Computed values

| compound | symmetry | functional | stiffness matrix element C33 [GPa] | stiffness matrix element C44 [GPa] | Poisson's ratio from the Hill-averaged bulk and shear moduli | polycrystalline longitudinal elastic wave velocity v_l [km s⁻¹] | aggregate shear-wave velocity V_S [km s⁻¹] | θ_D from elastic constants [K] |
|---|---|---|---|---|---|---|---|---|
| MgZrAl | P-62m | DFT-PBEsol | 139.9 | 85.07 | 0.195 | 6.551 | 4.033 | 492.2 |